Simulation summary

amorphous InGaZnO4 of low density (4.75 g/cm³), O atom (neighbours Ga at 1.84 Å (which has 3 O), Zn at 1.84 Å (3 O), In at 2.07 Å (5 O); 2.57 Å from the defect) at an O vacancy holding one H (charge +1; as H on metal; the missing O was bonded to 1 Ga and 3 Zn; nearest metals Ga at 1.7 Å, Zn at 2.0 Å, Zn at 2.3 Å, Zn at 2.6 Å and Ga at 3.8 Å) | r2SCAN ΔSCF (remark: not checked against measurements; a learned potential made the glass; without the cell's charged background, about 0.2 eV higher per unit of positive charge) | core-level O 1s binding-energy shift (relative to its element's mean in the defect-free film): 0.23 eV